compound	system	functional	quadrupole coupling eQVzz/h of ¹¹B [MHz]	field-gradient asymmetry η	net spin on the atom (in its Voronoi cell) [electrons]	net s spin on the atom (in its PAW sphere) [electrons]
zinc-blende BN	point defect C$_{N}$, charge 0, spin 1/2, about C3v symmetry, nucleus: B with 1 C at 1.56 Å and 3 N at 1.56 to 1.59 Å, 1.56 Å from the atom with the most spin, mean of 3 alike	HSE06	-1.34	0.24	0.007	-0.002